Calculations on RbPa3S6 (space group P21/m) with r2SCAN+rVV10 yield a DOS-weighted average of E − E$_{F}$ over occupied S 3p states of -4.11 eV. With r2SCAN+rVV10, we obtain for triclinic InAg$_{2}$AsSe$_{4}$ (space group #1) a C11 of 48.1 GPa, a C12 of 28.6 GPa, a C13 of 28.3 GPa, a C22 of 71.7 GPa, a C23 of 37.4 GPa and a C33 of 77.5 GPa. With DFT (r2SCAN), we obtain for monoclinic InTlNa$_{2}$O$_{4}$ (space group #10) a calculated bandgap energy of 1.6 eV. With DFT (r2SCAN), we obtain for tetragonal PdMoZr$_{6}$ (space group #139) a formation energy from the elements of -0.1 eV per atom. With DFT (r2SCAN), we obtain for Cs2AuBrF8 (space group Immm) a b-axis hole effective mass of 5.5 m_0 and a hole mass along the a-axis of 7.7 m_0. Calculations on Sc2CAs (space group P63/mmc) with DFT (r2SCAN) yield an optical reflectivity R at 450 nm of 51 %, an optical reflectivity R at 550 nm of 49 %, an optical reflectivity R at 633 nm of 47 % and an optical reflectivity R at 650 nm of 48 %. Calculations on monoclinic NiAg$_{2}$BaF$_{6}$ (space group #14) with r2SCAN+U yield a density of states effective mass for electrons of 0.40 m_0, a conduction-band effective DOS at 300 K of 6.3e+18 per cm³, a CB1–CB2 separation within the CBM spin channel of 1.74 eV, an energy of the opposite-spin conduction band minimum above the CBM of 0.02 eV, a hole effective mass of 6.2 m_0 and a m$_{h}$* (DOS) of 4.9 m_0. Calculations on tetragonal Al$_{2}$HfGe (space group #139) with DFT (r2SCAN) yield a (ρλ)_max (worst transport axis) of 15.0 ×10⁻¹⁶ Ω m². With DFT (r2SCAN), we obtain for tetragonal GaZn$_{4}$Mg$_{5}$ (space group #123) a density of states at the Fermi energy of 0.29 per eV per atom. With DFT (r2SCAN), we obtain for orthorhombic AgMg$_{5}$Ba$_{6}$ (space group #65) a silver electric field gradient (V$_{zz}$) of 2.26 ×10²¹ V/m² and an EFG asymmetry (Ag) of 0.67. Calculations on Ca2SnGeSe4 (space group P2/m) with r2SCAN+rVV10 yield an average atomic basin volume of calcium from Bader analysis of 13.9 Å³, an average atomic basin volume of tin from Bader analysis of 22.6 Å³, an average atomic basin volume of germanium from Bader analysis of 19.3 Å³ and an average atomic basin volume of selenium from Bader analysis of 33.7 Å³. Calculations on orthorhombic WTa (space group #67) with DFT (r2SCAN) yield a mean ε2 over 800–2500 nm (interband only, no Drude term) of 30. With r2SCAN+U+rVV10, we obtain for tetragonal NiCs$_{2}$O$_{2}$ (space group #139) a ΔE$_{hull}$ of 0.0 meV per atom and a crystallographic density D$_{x}$ of 4.65 g/cm3. Calculations on orthorhombic ZnSb$_{2}$O$_{3}$Cl$_{2}$ (space group #62) with r2SCAN+rVV10 shifted to the HSE06 gap yield a n$_{a}$(589 nm) of 2.03, a n$_{b}$(589 nm) of 2.05 and a real part of the refractive index for E ∥ c at 589 nm of 2.07. With DFT (r2SCAN), we obtain for ScRu2Ga (space group P4/mmm) a real part ε$_{1}$ of the complex permittivity for 633 nm light of -0.86 and an imaginary part of the relative permittivity at 633 nm of 8.5. With DFT (r2SCAN), we obtain for TiNb4In (space group Cmmm) a plasma energy ħω_p of 4.06 eV, a root mean square (RMS) electron velocity on the Fermi surface of 4.03 ×10⁵ m/s, a ρλ of 12.6 ×10⁻¹⁶ Ω m², a minimum plasma frequency of 3.11 eV, a Drude plasma energy (maximum over directions) of 5.19 eV and a best-axis ρλ of 8.03 ×10⁻¹⁶ Ω m². Calculations on monoclinic Mn$_{3}$LaSr$_{2}$O$_{9}$ (space group #15) with r2SCAN+U yield a 5d-projected electron count per La site in the occupied bands of 1.1, a DOS-weighted average of E − E$_{F}$ over occupied La 5d states of -3.70 eV, a 4f-projected electron count per La site in the occupied bands of 0.2, a DOS-weighted average of E − E$_{F}$ over occupied La 4f states of -2.72 eV, a 3d-projected electron count per Mn site in the occupied bands of 4.8 and a DOS-weighted average of E − E$_{F}$ over occupied Mn 3d states of -4.65 eV. With DFT (r2SCAN), we obtain for tetragonal Ag$_{3}$RhY$_{4}$ (space group #123) a Bader partial charge averaged over Y sites of 1.60 e, a Bader partial charge averaged over Rh sites of -1.87 e and a Bader partial charge averaged over Ag sites of -1.51 e. With DFT (r2SCAN), we obtain for Ba2PdGa3 (space group Pmm2) a formation energy from the elements of -0.6 eV per atom. With GW (G₀W₀@r2SCAN), we obtain for tetragonal Ti$_{2}$GeO$_{6}$ (space group #136) a calculated direct band gap of 3.12 eV, a VBM quasiparticle weight Z of 0.73, a renormalisation factor Z at the conduction-band minimum of 0.75, a bandgap calculated with spin–orbit coupling (SOC) of 3.12 eV and a calculated smallest direct gap including spin–orbit coupling (SOC) of 3.12 eV. With r2SCAN+U, we obtain for triclinic Mn$_{2}$MgSb$_{4}$O$_{12}$ (space group #1) a hole effective mass along a direction 22° from [110] of 5.9 m_0, a hole effective mass along a direction 21° from [1$\bar{1}$$\bar{1}$] of 6.6 m_0 and a hole effective mass along a direction 8° from [1$\bar{1}$1] of 26 m_0. With r2SCAN+rVV10, we obtain for rhombohedral UOBr (space group #166) a net magnetization of 0.0 μB per atom. Calculations on rhombohedral CaNa$_{2}$GeCl$_{6}$ (space group #146) with r2SCAN+rVV10 yield an energy separation between the two highest valence bands of 1.19 eV. With DFT (r2SCAN), we obtain for hexagonal Au$_{3}$Co$_{2}$Zr$_{3}$ (space group #189) a volume per atom of 17 A^3/atom.